Calculated properties

InGaZnO4 quenched into the amorphous state at 270 K ps⁻¹, O atom (neighbours Ga at 1.86 Å (which has 4 O), In at 2.25 Å (6 O), In at 2.32 Å (6 O)), quench 5, defect-free, rearranged to lower energy, 1 eV broadening, energies calibrated to expt. ZnO peak by r2SCAN with half a core hole (remark: not checked against measurements; a learned potential made the glass) → peak cross-section of the O K-edge absorption (1st of 3 peaks) 1.27 Mb, peak cross-section of the O K-edge absorption (2nd of 3 peaks) 0.93 Mb, peak cross-section of the O K-edge absorption (3rd of 3 peaks) 0.84 Mb
amorphous In-Ga oxide (In:Ga = 2:1), O atom (neighbours In at 2.06 Å (which has 6 O), In at 2.06 Å (7 O), In at 2.08 Å (6 O)), defect-free, quenched sample 7, 1 eV broadening, energy scale calibrated to ZnO's measured peak by r2SCAN with a full core hole (remark: not checked against measurements; a learned potential made the glass) → peak cross-section of the O K-edge absorption (1st of 4 peaks) 0.97 Mb, peak cross-section of the O K-edge absorption (2nd of 4 peaks) 0.68 Mb, peak cross-section of the O K-edge absorption (3rd of 4 peaks) 0.71 Mb, peak cross-section of the O K-edge absorption (4th of 4 peaks) 0.35 Mb